Calculations on gaseous SiCl3(OH) (name: trichloro(hydroxy)silane) with G0W0@ωB97X-D3(BJ)//ωB97X-D3(BJ) (remark: not checked against measurements) yield a binding energy of occupied level 11 counted down from the HOMO, degenerate levels counted once of 25.7 eV, a binding energy of occupied level 12 counted down from the HOMO, degenerate levels counted once of 26.6 eV and a binding energy of occupied level 13 counted down from the HOMO, degenerate levels counted once of 32.7 eV.
With G0W0@ωB97X-D3(BJ)//ωB97X-D3(BJ), we obtain for gaseous 1,3-C4F6 (name: hexafluoro-1,3-butadiene) (remark: not checked against measurements) a binding energy of occupied level 11 counted down from the HOMO, degenerate levels counted once of 20.6 eV, a binding energy of occupied level 12 counted down from the HOMO, degenerate levels counted once of 21.0 eV, a binding energy of occupied level 13 counted down from the HOMO, degenerate levels counted once of 22.0 eV, a binding energy of occupied level 14 counted down from the HOMO, degenerate levels counted once of 22.9 eV, a binding energy of occupied level 15 counted down from the HOMO, degenerate levels counted once of 25.6 eV and a binding energy of occupied level 16 counted down from the HOMO, degenerate levels counted once of 27.2 eV.